DFT results

## Ga3In5Se5S3 (space group P3m1)
r2SCAN+D3(BJ) results
cell parameter a: 3.855 Å
c-axis length: 32.92 Å

## Zr3GeO (space group Cmcm)
r²SCAN results
E_f: -1.63 eV/atom

## Sn3PbSe2Te2 (space group Imm2)
HSE06 results
remark: doubtful: it includes the strain energy of another functional's geometry
mixing enthalpy with respect to I41/amd Pb2SeTe and I41/amd Sn2SeTe: 1.643 meV/atom

## Na (space group Im-3m), (111) surface, 9.6 Å film
EAM (force field) results
surface formation energy: 0.18 J m⁻²
experiment: Na (bcc, Im-3m): mean surface energy = 0.273 J/m² (polycrystal, ultrasonic measurement)